Calculated properties

Al3PAs2 (Cmc21)
functional: GW (G0W0 from PBE)
calculated minimum direct energy gap: 2.776 eV

CaV₂SiO₆ (C2, monoclinic)
functional: PBE+U
maximum spin magnetic moment on a single atom: 1.930 Bohr magnetons